DFT results

| Compound | System | Functional | Remark | Result |
|---|---|---|---|---|
| SiO2(101) surface in the α-cristobalite phase with a silanol number of 4.9 OH/nm² (single silanols) | etch step (*O)3SiF + HCOOH(g) → (*O)2SiF(OCHO) + *OH (HCOOH breaking the Si-O back bond), cell area 1.63 nm² | r2SCAN+rVV10 | not checked against measurements | energy change on adsorption of the intact reactant (negative if bound) -0.71 eV; relative energy of the product (separated reactants = 0) 0.54 eV; reaction energy from separated reactants to product at the most favorable site found -0.15 eV |
| H-Si(100) surface (2×1, 1 H on each dimer atom) | etch step (*Si)2(*SiH)SnH + HCl(g) → (*Si)2SnHCl + *SiH2 (HCl breaking the Sn-Si dimer bond; Sn in place of the reacting Si atom), cell area 1.18 nm² | HSE06-D3(BJ)//r2SCAN+rVV10 with a ωB97M-V cluster correction | not checked against measurements | energy change on adsorption of the intact reactant (negative if bound) -0.15 eV; relative energy of the product (separated reactants = 0) -0.66 eV |
| Si0.5Ge0.5(100) (2×1) reconstruction with one H on each atom of the dimers | etch step (*Ge)2(*SiH)GeH + CH3(g) → (*Ge)2(*SiH)Ge• + CH4(g) (CH3• taking H), 1.22 nm² supercell | rev-vdW-DF2//r2SCAN+rVV10 | not checked against measurements; one random arrangement of the alloy | energy of adsorption before the reaction step (negative if bound) -0.10 eV; net reaction energy including product desorption, relative to the separated reactants -1.69 eV; reaction energy with products still adsorbed, relative to the separated reactants -1.82 eV; energy of the desorbed gaseous product relative to its adsorbed state 0.13 eV |
| hydroxylated monoclinic HfO2(-111), with 2.3 terminal OH and 2.3 bridging OH per nm² | reaction O-H* + Ti(OiPr)4 → O-Ti(OiPr)3* + iPrOH (first ligand exchange), 1.31 nm² cell | ωB97M-V//r2SCAN+rVV10 | not checked against measurements | energy of adsorption before reaction, with negative values for bound states -3.53 eV; overall reaction energy, from separated reactants to separated products -3.21 eV; energy change from separated reactants to products still adsorbed on the surface -2.94 eV |
| H-terminated Si(001)-(2×1) apart from the reaction site, with one subsurface C atom directly below the reaction site | reaction SiH2Cl2(g) → SiH2Cl* + Cl* (dissociative adsorption) at the two atoms of one dimer (bare Si and bare Si), 2.36 nm² supercell | HSE06-D3(BJ)//r2SCAN+rVV10 | not checked against measurements | energy of adsorption before reaction, with negative values for bound states -0.63 eV; product energy referenced to the separated reactants -2.71 eV |
| hydroxylated wurtzite ZnO(10-10), with 3.0 terminal OH, 3.0 bridging OH and 3.0 H2O per nm² | reaction O-H* + SiMe3(NMe2) → O-SiMe3* + HNMe2 (first ligand exchange), 1.34 nm² supercell | r2SCAN+rVV10 | not checked against measurements | energy of adsorption before reaction, with negative values for bound states -0.77 eV; overall reaction energy, from separated reactants to separated products -0.52 eV; reaction energy at the most stable site found, from separated reactants to separated products -0.90 eV; energy change from separated reactants to products still adsorbed on the surface -0.92 eV; energy needed to release the adsorbed product into the gas phase 0.40 eV |
| bare rutile SnO2(110) | reaction SiMe3(NMe2) → SiMe3* + NMe2* (dissociative adsorption), 1.29 nm² supercell | HSE06-D3(BJ)//r2SCAN+rVV10 | not checked against measurements; sensitive to the slab's thickness | energy of adsorption before reaction, with negative values for bound states -1.82 eV |
| beta-Si3N4 (10-10) surface, 4.5 NH2/nm² + 4.5 NH/nm² | reaction N-H* + SiMe3(NMe2) → N-SiMe3* + HNMe2 (first ligand exchange), 1.32 nm² supercell | ωB97M-V//r2SCAN+rVV10 with a CCSD(T) cluster correction | not checked against measurements | energy of adsorption before reaction, with negative values for bound states -0.79 eV; overall reaction energy, from separated reactants to separated products -0.13 eV; energy change from separated reactants to products still adsorbed on the surface -0.61 eV; energy needed to release the adsorbed product into the gas phase 0.48 eV |